When Cl6Ti2Tl (C2/m, no. 12) is calculated with r2SCAN+U+rVV10, the m*_DOS (electrons) is 3.7 m₀, the conduction band effective density of states N_c at 300 K is 1.8e+20 cm^-3, the ΔE to next CB (same spin) is 0.70 eV, the spin splitting between the conduction band edges is 1.39 eV, the hole effective mass is 5.5 m₀ and the hole density-of-states effective mass is 6.8 m₀.

When Al2Cu2IrPdZr2 (P-4m2, no. 115) is calculated with DFT-r2SCAN, the interband imaginary permittivity ε″ at 0.5 eV is 14, the interband imaginary permittivity ε″ at 0.75 eV is 13, the interband imaginary permittivity ε″ at 1 eV is 29, the interband imaginary permittivity ε″ at 1.25 eV is 38, the interband imaginary permittivity ε″ at 1.5 eV is 22 and the interband imaginary permittivity ε″ at 2 eV is 12.

When IrNSbSr2 (P4/mmm, no. 123) is calculated with r2SCAN+rVV10, the V_zz(Sr) is 3.04 ×10²¹ V/m², the asymmetry parameter of the electric field gradient at Sr is 0.90, the absolute value of eQV_zz/h at the strontium nucleus is 22.4 MHz, the highest zero-field quadrupole resonance frequency of the Sr nuclei is 3.48 MHz, the V_zz(Sb) is 36.8 ×10²¹ V/m² and the asymmetry parameter of the electric field gradient at Sb is 0.00.

We ran DFT-r2SCAN on Pb2As3O6Br (P21/m) and found that its average Pb Bader charge is 1.42 e, its average As Bader charge is 1.76 e, its average O Bader charge is -1.24 e and its average Br Bader charge is -0.71 e.

We ran DFT-HSE06 on F3NNd2 (C2/m, no. 12) (remark: 4f levels left out) and found that its theoretical energy band gap is 4.04 eV.

When the 121Sb Mössbauer effect in Ga2Pd6Sb (P-62m, no. 189) is calculated with DFT-r2SCAN, the isomeric shift of Sb referred to InSb is 1.77 mm/s, the Mössbauer quadrupole coupling of antimony is -4.73 mm/s, the V_zz(Sb) is 10.8 ×10²¹ V/m² and the asymmetry parameter of the electric field gradient at Sb is 0.00.

We ran DFT-r2SCAN on Pt4Rh3Ru2 (C2/m, no. 12) and found that its reflectance (λ = 450 nm) is 75 %, its reflectance (λ = 550 nm) is 79 %, its reflectance (λ = 633 nm) is 79 % and its reflectance (λ = 650 nm) is 79 %.

We ran DFT-r2SCAN on LaS3Yb (Pnma, no. 62) and found that its pressure derivative of the band gap is 5.0 meV/GPa, its theoretical volume deformation potential of the band gap a_V is -0.33 eV, its theoretical direct-gap volume deformation potential a_V is -0.46 eV, its logarithmic volume derivative of the magnetic moment is -0.04 and its bulk modulus under hydrostatic loading is 65.7 GPa.

We ran DFT-r2SCAN on Au4La2SnZn (P-3m1, no. 164) and found that its N(E_F) including spin-orbit coupling is 0.67 per eV per atom.

When AgS4Ta2 (P-3m1, no. 164) is calculated with r2SCAN+rVV10, the reflectance (λ = 450 nm) is 36 %, the reflectance (λ = 550 nm) is 32 %, the reflectance (λ = 633 nm) is 29 % and the reflectance (λ = 650 nm) is 28 %.

When Gd2S2Te (P-3m1, no. 164) is calculated with r2SCAN+rVV10, the magnitude of the Gd spin magnetic moment with spin-orbit coupling is 6.94 Bohr magnetons.

We ran DFT-r2SCAN on Sr2OsO5(OH) (P1) and found that its m*_DOS (electrons) is 3.6 m₀, its conduction band effective density of states N_c at 300 K is 1.7e+20 cm^-3, its ΔE to next CB (same spin) is 0.24 eV, its hole effective mass is 12 m₀, its hole density-of-states effective mass is 9.7 m₀ and its effective DOS N_v (T = 300 K) is 7.6e+20 cm^-3.

We ran DFT-r2SCAN on Rh3Sc2Zr2 (R-3m, no. 166) and found that its volume per atom is 19.2 Å^3/atom.

When AcCe2Na3Te6 (C2/m, no. 12) is calculated with r2SCAN+rVV10, the m*_DOS (electrons) is 22 m₀, the conduction band effective density of states N_c at 300 K is 2.6e+21 cm^-3, the ΔE to next CB (same spin) is 0.00 eV, the hole density-of-states effective mass is 31 m₀, the effective DOS N_v (T = 300 K) is 4.4e+21 cm^-3 and the VB1–VB2 splitting in the spin channel of the VBM is 0.78 eV.

We ran DFT-HSE06 on Cu3Te3Y (Pnnm, no. 58) and found that its theoretical minimum direct band gap is 0.97 eV, its theoretical E_g (with SOC) is 0.70 eV and its theoretical E_g^dir (with SOC) is 0.70 eV. In experiments on Cu3Te3Y (trigonal, P-3), the band gap is 0.72 eV (thermal gap from conductivity).

When CsTlPbS2 (C2/m) is calculated with r2SCAN+SOC, the valence-band spin splitting is 0.00 meV, the k-linear spin-splitting coefficient of the valence band is 0.00 eV Å, the conduction-electron spin splitting is 0.00 meV and the conduction-band spin-splitting constant α is 0.00 eV Å.

We ran r2SCAN+rVV10 on CeClTe (P4/nmm, no. 129) and found that its net magnetization is 0.00 Bohr magnetons per atom.

We ran DFT-r2SCAN on In3La7N2 (Cmmm, no. 65) and found that its reflectance (λ = 450 nm) is 47 %, its reflectance (λ = 550 nm) is 56 %, its reflectance (λ = 633 nm) is 59 % and its reflectance (λ = 650 nm) is 59 %.

When Ca2Ga7Mg (P-4m2, no. 115) is calculated with DFT-r2SCAN, the interband imaginary permittivity ε″ at 0.5 eV is 31, the interband imaginary permittivity ε″ at 0.75 eV is 25, the interband imaginary permittivity ε″ at 1 eV is 18, the interband imaginary permittivity ε″ at 1.25 eV is 22, the interband imaginary permittivity ε″ at 1.5 eV is 25 and the interband imaginary permittivity ε″ at 2 eV is 35.

We ran DFT-r2SCAN on AsRh5Sn (P4/mmm, no. 123) and found that its plasma frequency is 4.29 eV, its root-mean-square Fermi velocity is 3.44 ×10⁵ m/s, its ρλ is 10.1 ×10⁻¹⁶ Ω m², its plasma frequency along the direction where it is lowest is 4.12 eV, its maximum Drude plasma frequency is 4.60 eV and its ρ_0λ along the best axis is 8.46 ×10⁻¹⁶ Ω m².

When IrPdSn2 (Pmc2_1, no. 26) is calculated with DFT-r2SCAN, the 5d orbital population per Ir atom (occupied states) is 8.2, the occupied Ir 5d band center relative to the Fermi level is -2.73 eV, the 4d orbital population per Pd atom (occupied states) is 9.3, the occupied Pd 4d band center relative to the Fermi level is -3.48 eV, the 5s orbital population per Sn atom (occupied states) is 1.4 and the occupied Sn 5s band center relative to the Fermi level is -7.71 eV.

We ran r2SCAN+rVV10 shifted to the HSE06 gap on CsCl2 (I4/mmm) and found that its theoretical optical absorption onset relative to E_g is 0.01 eV, its photon energy hν at the 10 per micron onset of direct absorption is 3.23 eV, its absorption coefficient at 589 nm from direct transitions is 0.00 per μm and its ideal PCE at 0.5 μm absorber thickness (direct transitions only) is 2.7 %.

When MnNZn (R3m, no. 160) is calculated with DFT-r2SCAN, the Zn-3d N(E_F) per eV per Zn atom is 0.012, the Mn-3d N(E_F) per eV per Mn atom is 0.51 and the N-2p N(E_F) per eV per N atom is 0.19.

When VMo3P2 (Immm) is calculated with DFT-r2SCAN, the Mo–P nearest-neighbor distance is 2.34 angstrom, the V–P nearest-neighbor distance is 2.41 angstrom and the V–Mo nearest-neighbor distance is 2.55 angstrom.